[RPBE//r²SCAN+rVV10] α-cristobalite SiO2(101) with 4.9 single silanols per nm², etch step (*O)2SiF2 + CH3F(g) → (*O)SiF3 + *OCH3 (CH3F breaking the Si-O back bond; once the site has reacted with 1 HF), 1.63 nm² cell (remark: r2SCAN+rVV10 missed its lab check on barriers): ΔE‡ relative to the adsorbed reactants = 2.82 eV, transition-state energy relative to the separated reactants = 2.77 eV, back-reaction barrier = 2.37 eV
[r²SCAN molecular dynamics] Si(100)(2×1) with H–Si–Si–H dimers after replacement of H by Br to a coverage of 3.4 × 10¹⁴ atoms/cm², recoil ejection of Br from the surface, one trajectory with 5.018 eV imparted along the outward normal to the topmost atom, Br, held to the surface by 1 Br-Si bond, 1.18 nm² surface cell at 0 K: force on bromine directed back towards the surface at 16.19 fs = 2.23 eV/Å, force on bromine directed back towards the surface at 31.59 fs = 2.23 eV/Å, force on bromine directed back towards the surface at 53.59 fs = 1.94 eV/Å, force on bromine directed back towards the surface at 77.79 fs = 1.47 eV/Å, force on bromine directed back towards the surface at 110.79 fs = 0.52 eV/Å
[r²SCAN] amorphous InGaZnO4 of low density (5.53 g/cm³), O atom (bonded to 1 Ga and 3 Zn; 3.34 Å from the defect) at an O vacancy holding one H (charge -1; as H on metal; the missing O was bonded to 3 In and 1 Ga; nearest metals Zn at 1.4 Å, In at 1.8 Å, In at 2.3 Å, Ga at 3.0 Å and Ga at 3.5 Å) (remark: not checked against measurements; a learned potential made the glass; metals trap two of the electrons, and in HSE06 such forms are almost never as stable as charge +1; includes a lasting rearrangement of the glass; without the cell's charged background, about 0.2 eV higher per unit of positive charge; with the core hole its sign may differ): initial-state oxygen 1s core-electron binding energy minus its mean value in the film without defects = 0.43 eV, initial-state ΔBE(O 1s) vs. the same atom without the defect = -0.18 eV
[r²SCAN] monoclinic HfO₂ [P2₁/c, monoclinic], substitutional Bi impurity at the Hf site, total magnetic moment 0 μB for q = +1 and 1 μB for q = 0 (remark: one charge is never the lowest (negative U); the host also self-traps holes; such energies were too low in their lab check): vertical PL energy, valence band hole captured by the defect at q = 0 = 0.47 eV, vertical photoionization energy for hole emission from charge state +1 = 2.40 eV
[r²SCAN+rVV10 with HSE06 band edges] 1T-HfS₂ [P-3m1, trigonal], substitutional As impurity at the Hf site, at the chemical-potential limit giving the lowest formation energy, Δμ(As) = -0.2 eV, Δμ(Hf) = -5.1 eV (elemental references) (remark: not checked against measurements): E_f(q = -1, E_F = E_VBM) = 1.42 eV, formation energy ΔE_f with the Fermi level at the center of the bandgap = 0.49 eV
[RPBE on rescaled r²SCAN geometries] Mo [Im-3m, cubic], free-standing (111) slab, 0.91 nm thick,, 10-layer slab at 300 K, current in the [1-21] direction (remark: not checked against measurements): ballistic electrical conductance per unit transverse length = 6.65 G₀/nm, ballistic conductance per unit area = 0.562 ×10¹⁵ S/m², ballistic conductance per area normalized to the bulk value = 0.465, (σ/τ)/(σ/τ)_bulk at equal constant τ = 0.184
[rev-vdW-DF2 with spin-orbit coupling] AbA/BcB/CaC/AcA-stacked 4-layer WS₂, atomic planes listed from the bottom, A/B/C for anions and a/b/c for cations (remark: not checked against measurements): mean electrostatic potential at the atomic positions in layer 2 referenced to that in layer 1 (bottom layer counted first) = -51.7 mV, mean electrostatic potential at the atomic positions in layer 3 referenced to that in layer 2 (bottom layer counted first) = -60.9 mV, mean electrostatic potential at the atomic positions in layer 4 referenced to that in layer 3 (bottom layer counted first) = -9.1 mV
[optB88-vdW//rev-vdW-DF2] dissociation of adsorbed HCOOH into adsorbed CHOH and O on Ru(0001) at an EtCp precoverage of 1.3 nm⁻², slab cell with a surface area of 1.59 nm² (remark: the same calculation in rev-vdW-DF2 missed its lab check on clean surfaces' barriers; any barrier to entering the layer is left out): transition-state level on the energy profile, with the gas-phase reactant as zero = -0.18 eV